Simulation summary

HISS run on TaMn2Si in Fm-3m finished: calculated band gap = 0.00 eV
r2SCAN+D3(BJ) run on Hf1 Te6 Ti2 in P-31m, 2D sheet, 1L (remark: doubtful) finished: work function = 4.88 eV
PBEsol run on Ba1 Mg2 N1 O8 P1 in P3 finished: energy of formation = -2.11 eV/atom
rVV10 run on Rh1 S3 Sb1 in P21/m, 2D sheet, 1L finished: energy of formation = -0.37 eV/atom
PBEsol run on As2 Ge2 K1 Na1, film with its surfaces parallel to the (11-20) planes, roughly 8 Å in thickness, outermost Na sites occupied by Li finished: mean distance to the nearest neighbour = 2.636 Å, height between the outermost atoms = 6.904 Å, distance from a replaced site to the nearest atom of the rest of the film = 2.510 Å
LDA run on S3 Sb4 Se3 in Pmc21, 2D sheet, 2L finished: mean electron mass = 0.23 m_e
WC run on O7 Pb2 Ta2 in C2/m finished: calculated band gap = 2.96 eV
PBEsol+D3(BJ) run on Mg1 O4 Zn3 in I4/mmm, (100) surface, 10.6 Å slab finished: electron affinity = 3.79 eV
LDA run on Cd2 S2 Se1 Sn1 in P3m1, neutral Sn vacancy (VSn), 24-atom cell, μi = μi(pure element) (remark: doubtful: it includes the strain energy of another functional's geometry) finished: defect formation energy = 1.54 eV
PBEsol run on Ag1 Cd1 Cu1 Ge1 S2 Se2 in C2 finished: energy of mixing from Cu2CdGeS2Se2 and Ag2CdGeS2Se2 in the Fmm2 structure = -0.137 meV/atom
LDA run on Ag1 I5 Na4 in R-3m, (11-20) surface, 8.9 Å slab (remark: doubtful: it includes the strain energy of another functional's geometry) finished: surface energy = 0.31 J/m2
PET-OMat-S (machine-learned potential) run on Ge1 Si2 Sn1 in P-3m1, Ge-site As (AsGe), site fraction 1/8 finished: substitution energy = 0.27 eV
rVV10 run on Br4 Mg1 Pb1 in P2/m, 2D sheet, 1L finished: ionization energy = 6.77 eV
SOGGA11 run on IrPdZnSn in I-4m2, neutral Sn vacancy, 32-atom cell finished: density of states within about 0.4 eV of the Fermi level = 0.316 states/eV per atom
HSE06 run on Cd3 Mg1 S1 Te5 Zn2 in Cm finished: energy of formation = -0.66 eV/atom
r2SCAN+D3(BJ) run on TaMo2S6 in Cm finished: density = 5.728 g/cm³, mean distance to the nearest neighbour = 2.409 Å, lattice constant a = 16.82 Å, lattice constant b = 3.235 Å, lattice constant c = 6.307 Å, β of the conventional cell = 107.3 °
r2SCAN+SOC run on Ge2 Sn3 in Cm, Ge-site Sb (SbGe) (next to 3 Ge and 1 Sn), site fraction 1/12 (remark: doubtful: it includes the strain energy of another functional's geometry) finished: substitution energy = 0.24 eV
r2SCAN run on Co3 Pt13 in Amm2, neutral Co vacancy (VCo) (next to 2 Co and 10 Pt), Co-rich environment, 32 atoms per supercell finished: defect formation energy = 0.91 eV
r2SCAN+SOC run on Ca5 F2 N4 Ta1 in Amm2, neutral Ca vacancy (VCa) (4-fold site), 36-atom cell, μi = μi(pure element) (remark: doubtful: it includes the strain energy of another functional's geometry) finished: defect formation energy = 0.75 eV
r2SCAN+rVV10 run on TiIrRhIn in I-4m2, Sc substituting for Ti, 1 in 8 finished: density of states within about 0.4 eV of the Fermi level = 0.288 states/eV per atom
SCAN+rVV10 run on At1 Br2 Cl1 in Cmc21 finished: mean electron mass = 0.77 m_e
r2SCAN run on V2TiMoO8 in Cmm2, S substituting for O (site 3 of 4), 1 in 16 (remark: doubtful) finished: spin polarisation near the Fermi level = 69.28 %, net spin moment of the cell = 6.074 μB
AM05 run on Cu3 Pt1 in Pm-3m, Pt-site Au (AuPt), site fraction 1/8 finished: density of states within about 0.4 eV of the Fermi level = 0.396 states/eV per atom
r2SCAN+rVV10 run on Al1 Pd2 in Pnma finished: calculated band gap = 0.00 eV